Calculated properties

Sr3Bi4I2 [No. 139] by rev-vdW-DF2 -> net magnetic moment 0.00 μB/atom
Pb2ZrTiO6 [R3] by r²SCAN -> net magnetic moment 0.00 μB/atom
W2SBr2 [No. 63] by r2SCAN+rVV10 -> net magnetic moment 0.00 μB/atom
CaGeH [No. 63] by r²SCAN -> net magnetic moment 0.00 μB/atom
RbSeO2F [No. 11] by r²SCAN -> net magnetic moment 0.00 μB/atom
AgPb2HgO6 [No. 65] by r²SCAN -> net magnetic moment 0.00 μB/atom
β-Ge3N4 by r²SCAN -> net magnetic moment 0.00 μB/atom
Th2Co2Sn [No. 71] by r²SCAN -> net magnetic moment 0.00 μB/atom